DFT results

alpha-quartz SiO2 in P3221, C on Si's site next to Sn on Si's site, charge +1, spin 1/2, about C1 symmetry, nucleus: Sn with 4 O at 1.88 to 1.99 Å, part of the defect, 3.41 Å from the atom with the most spin by HSE -> atomic spin population (Voronoi partitioning) 0.000 electrons